{"compound": "cubic TiRhIrZn", "space_group": "F-43m", "method": "DFT-r2SCAN", "mean Bader basin volume (Ti) [Å³]": 8.7, "mean Bader basin volume (Rh) [Å³]": 16.8, "mean Bader basin volume (Ir) [Å³]": 19.9, "mean Bader basin volume (Zn) [Å³]": 10.5}
{"compound": "monoclinic lutetium tungstate", "space_group": "C2/c", "method": "DFT-r2SCAN", "mean Bader basin volume (Lu) [Å³]": 11.6, "mean Bader basin volume (W) [Å³]": 9.7, "mean Bader basin volume (O) [Å³]": 13.9}
{"compound": "cubic VRu2Zn", "space_group": "Fm-3m", "method": "DFT-r2SCAN", "mean Bader basin volume (V) [Å³]": 9.2, "mean Bader basin volume (Ru) [Å³]": 16.6, "mean Bader basin volume (Zn) [Å³]": 10.6}
{"compound": "tetragonal Co2Si3P", "space_group": "P-4m2", "method": "DFT-r2SCAN", "mean Bader basin volume (Co) [Å³]": 12.2, "mean Bader basin volume (Si) [Å³]": 11.7, "mean Bader basin volume (P) [Å³]": 14.8}
{"compound": "tetragonal CePaN2Te", "space_group": "I4mm", "method": "DFT-r2SCAN", "mean Bader basin volume (Ce) [Å³]": 19.4, "mean Bader basin volume (Pa) [Å³]": 18.9, "mean Bader basin volume (N) [Å³]": 13.1, "mean Bader basin volume (Te) [Å³]": 38.4}
{"compound": "tetragonal RbBa2V2F11", "space_group": "I4/mmm", "method": "r2SCAN+U", "mean Bader basin volume (Rb) [Å³]": 28.6, "mean Bader basin volume (Ba) [Å³]": 22.6, "mean Bader basin volume (V) [Å³]": 7.7, "mean Bader basin volume (F) [Å³]": 15.1}
{"compound": "triclinic C4H8N10O2", "space_group": "P-1", "method": "r2SCAN+rVV10", "mean Bader basin volume (C) [Å³]": 6.4, "mean Bader basin volume (H) [Å³]": 3.3, "mean Bader basin volume (O) [Å³]": 17.5, "mean Bader basin volume (N) [Å³]": 12.6}
{"compound": "tetragonal Hf2TiIn", "space_group": "P4/mmm", "method": "DFT-r2SCAN", "mean Bader basin volume (Hf) [Å³]": 21.2, "mean Bader basin volume (Ti) [Å³]": 15.1, "mean Bader basin volume (In) [Å³]": 25.9}
{"compound": "orthorhombic RaFeN3", "space_group": "Cmcm", "method": "DFT-r2SCAN", "mean Bader basin volume (Ra) [Å³]": 27.8, "mean Bader basin volume (Fe) [Å³]": 10.1, "mean Bader basin volume (N) [Å³]": 14.1}
{"compound": "CsHgAsS3", "space_group": "P21/c", "method": "r2SCAN+rVV10", "mean Bader basin volume (Cs) [Å³]": 38.6, "mean Bader basin volume (Hg) [Å³]": 24.0, "mean Bader basin volume (As) [Å³]": 19.7, "mean Bader basin volume (S) [Å³]": 31.0}
{"compound": "orthorhombic BaCaZnSb2", "space_group": "Cmc21", "method": "r2SCAN+rVV10", "mean Bader basin volume (Ba) [Å³]": 30.6, "mean Bader basin volume (Ca) [Å³]": 14.5, "mean Bader basin volume (Zn) [Å³]": 19.2, "mean Bader basin volume (Sb) [Å³]": 45.6}
{"compound": "trigonal Ba3InSn8", "space_group": "P3m1", "method": "DFT-r2SCAN", "mean Bader basin volume (Ba) [Å³]": 29.3, "mean Bader basin volume (In) [Å³]": 33.1, "mean Bader basin volume (Sn) [Å³]": 32.7}
{"compound": "hexagonal Hf3NiAu2Zn3", "space_group": "P-62m", "method": "DFT-r2SCAN", "mean Bader basin volume (Hf) [Å³]": 14.1, "mean Bader basin volume (Ni) [Å³]": 15.7, "mean Bader basin volume (Au) [Å³]": 24.9, "mean Bader basin volume (Zn) [Å³]": 14.9}
{"compound": "Ba2MgAu3Sb4", "space_group": "P-4m2", "method": "r2SCAN+rVV10", "mean Bader basin volume (Ba) [Å³]": 27.5, "mean Bader basin volume (Mg) [Å³]": 7.5, "mean Bader basin volume (Au) [Å³]": 27.1, "mean Bader basin volume (Sb) [Å³]": 31.3}
{"compound": "trigonal SrLa3Pd8", "space_group": "P3m1", "method": "DFT-r2SCAN", "mean Bader basin volume (Sr) [Å³]": 17.2, "mean Bader basin volume (La) [Å³]": 21.3, "mean Bader basin volume (Pd) [Å³]": 20.1}
{"compound": "tetragonal Ca2Ag3Zn5", "space_group": "P-4m2", "method": "DFT-r2SCAN", "mean Bader basin volume (Ca) [Å³]": 14.6, "mean Bader basin volume (Ag) [Å³]": 24.4, "mean Bader basin volume (Zn) [Å³]": 18.9}